Calculated properties

| formula | space group | system | theory | remark | result |
|---|---|---|---|---|---|
| MgCu2Se2 | R-3m | (11-20) surface, 7.8 Å film | HSEsol | - | electron affinity χ 3.85 eV |
| Ca3Cu6As3Sb2P | P31m | - | DFT (r2SCAN) | - | heat of formation -0.46 eV per atom |
| hexagonal CHfTeZr | P6_3mc | neutral Te_Hf, 32-site supercell, all Δμ = 0 relative to the elemental phases | hybrid DFT (HSE06) | doubtful: it includes the strain energy of another functional's geometry | defect formation energy 5.84 eV |
| orthorhombic Au2BaGaSi | Cmme | Pd_Au (4-fold site), 1 of 12 replaced | DFT (r2SCAN) | - | DOS within ~0.4 eV of E_F 0.484 states/eV per atom |
| tetragonal Co3ScTi2 | P4/mmm | - | DFT-PBEsol | - | atomic volume 13.3 Å3/atom |
| hexagonal Al3Ge2MnY3 | P-62m | (10-10) slab, 6.0 Å thick | HISS | not the ground state | computed bandgap energy 0.00 eV |
| trigonal Al6RhZn2 | P31m | neutral V_Al (13-fold site), 27-atom supercell | r2SCAN+D3(BJ) | - | DOS within ~0.4 eV of E_F 0.331 states/eV per atom |
| Ga4Al3AsSb6 | P1 | neutral As-on-Al antisite (site 1 of 3), 42-atom cell, from the pure elements | DFT (r2SCAN) | - | defect formation energy 1.73 eV |